DFT results

According to hybrid DFT (HSE06), a neutral B interstitial in Au2Ag3 in C2/m (30-atom cell) has a density of states within about 0.4 eV of the Fermi level of 0.241 states/eV per atom.
At the DFT (r2SCAN) level, a neutral missing In atom (V_In) in LaRhIn in P31m, trigonal (27-atom host supercell) shows a density of states within about 0.4 eV of the Fermi level of 0.696 states/eV per atom.
According to TM, Ti-site Sc (Sc_Ti) in TiV5W2 in I4/mmm, tetragonal (1-in-4 replacement) has a density of states within about 0.4 eV of the Fermi level of 1.411 states/eV per atom.
At the EV93 level, the neutral Mg self-interstitial (Mg_i) in Mg3ZnAl3Ge2 in P31m, trigonal (27-atom host supercell) shows a density of states within about 0.4 eV of the Fermi level of 0.342 states/eV per atom.
According to DFT (r2SCAN), S substituting for C in tetragonal YC2 in I4/mmm (10% S) has a density of states within about 0.4 eV of the Fermi level of 0.215 states/eV per atom.
At the DFT-PBEsol level, a substitutional Ru dopant (Ru_Al) in aluminum in I4/mmm, tetragonal (6.25% Ru doping) shows a density of states within about 0.4 eV of the Fermi level of 0.443 states/eV per atom.
According to DFT-PBEsol, a neutral Ti-on-Al antisite defect (Ti_Al) (site 2 of 3) in TiRh4Al3 in P4/mmm, tetragonal (32-atom host supercell) has a density of states within about 0.4 eV of the Fermi level of 0.643 states/eV per atom.
At the LDA+SOC level, TiGaO3 in R3c shows a density of states within about 0.4 eV of the Fermi level of 0.619 states/eV per atom, a largest spin moment on one atom of 0.871 μB and a largest orbital moment on one atom, in size of 0.031 μB.
According to DFT (r2SCAN), a neutral interstitial B atom (B_i) in Hf2V3Co in R-3m, rhombohedral (24-atom host supercell) has a density of states within about 0.4 eV of the Fermi level of 0.889 states/eV per atom.
At the DFT-PBEsol level, Sc8Ru6CoRh in Cmmm, orthorhombic shows a density of states within about 0.4 eV of the Fermi level of 0.774 states/eV per atom and an energy of mixing from Sc4Ru3Co and Sc4Ru3Rh in the I4/mmm structure of 0.358 meV/atom.
According to DFT-PBEsol, Ti4TaRu3Al2 in P4mm has a density of states within about 0.4 eV of the Fermi level of 0.881 states/eV per atom.
According to mBEEF, a neutral missing Se atom (V_Se) (next to 4 Sc) in MgYSc4Se8 in R3m, rhombohedral (28-atom host supercell) has a density of states within about 0.4 eV of the Fermi level of 0.616 states/eV per atom.
At the DFT (r2SCAN) level, Al-site In (In_Al) (site 5 of 7) in CuAl3 in P-3m1, trigonal (2.08% In doping) shows a density of states within about 0.4 eV of the Fermi level of 0.342 states/eV per atom.
According to rMS-RPBEl, Ta2OsRu in C2, monoclinic has a density of states within about 0.4 eV of the Fermi level of 0.658 states/eV per atom.
According to DFT-PBEsol, a neutral Ag vacancy in SrAg2RhF8 in P2/m (36-atom cell) (remark: doubtful: the cell isn't fully relaxed) has a density of states within about 0.4 eV of the Fermi level of 0.557 states/eV per atom, a spin polarisation near the Fermi level of -27.15 %, a net spin moment of the cell of 3.566 μB and a largest spin moment on one atom of 0.430 μB.
According to DFT (r2SCAN), a neutral missing Al atom (V_Al) in Fe4AlSi3 in P4/mmm, tetragonal (32-atom host supercell) has a density of states within about 0.4 eV of the Fermi level of 0.663 states/eV per atom.
According to hybrid DFT (HSE06), Pd substituting for Pt in Ca2Pt3Sn in R-3m (1 in 12) has a density of states within about 0.4 eV of the Fermi level of 0.333 states/eV per atom.
According to DFT (r2SCAN), a neutral Al-on-Ga antisite defect (Al_Ga) (next to 1 Al and 1 Ga) in La3Ga3Al in P-1, triclinic (28-atom host supercell) has a density of states within about 0.4 eV of the Fermi level of 0.650 states/eV per atom.
According to DFT (r2SCAN), Al-site Zn (Zn_Al) (site 2 of 2) in MnFeAl2 in I-4m2, tetragonal (1-in-18 replacement) has a density of states within about 0.4 eV of the Fermi level of 0.486 states/eV per atom, a spin polarisation near the Fermi level of -55.64 %, a net spin moment of the cell of 49.05 μB and a largest spin moment on one atom of 3.258 μB.
According to r2SCAN+SOC, a neutral missing Te atom (V_Te) (site 4 of 5) in Ge2BiInTe5 in P3m1, trigonal (36-atom host supercell) has a density of states within about 0.4 eV of the Fermi level of 0.273 states/eV per atom.
At the OFR2 level, Pt2CuZn in P4/mmm (remark: doubtful: the average over energy may be far from the value at the Fermi level itself, and can even change the other way) shows a density of states within about 0.4 eV of the Fermi level of 0.570 states/eV per atom.
According to r2SCAN+SOC, a neutral missing C atom (V_C) (site 1 of 4) in MoSi3C4 in P1, triclinic (32-atom host supercell) (remark: doubtful: the cells may differ in a second way, such as a distortion that only some of them made, so their differences needn't come from the stated change) has a density of states within about 0.4 eV of the Fermi level of 0.176 states/eV per atom.
At the BEEF-vdW level, Ta-site Cd (Cd_Ta) in TaV2 Laves phase in Fd-3m, cubic (1-in-8 replacement) shows a density of states within about 0.4 eV of the Fermi level of 1.065 states/eV per atom.
According to DFT-PBEsol, CaCu3AuAl8 in C2/m has a density of states within about 0.4 eV of the Fermi level of 0.237 states/eV per atom.